DFT results

Formula, Method, Remark, hop-over (roll-over) step-descent rate per path at 25 °C [s⁻¹], hop-over (roll-over) step-descent rate per path at 100 °C [s⁻¹], hop-over (roll-over) step-descent rate per path at 250 °C [s⁻¹], hop-over (roll-over) step-descent rate per path at 400 °C [s⁻¹]
single Cu adatom at an A-type step on Cu(111) with In in every other edge site, transition-state theory on PBEsol with r²SCAN+rVV10's prefactor, "the same calculation in r2SCAN+rVV10 missed its lab check on barriers; the adatom is metastable, as it's lower once it enters or rearranges the surface; the added element's arrangement is assumed", 220, 28000, 6.8e+06, 1.4e+08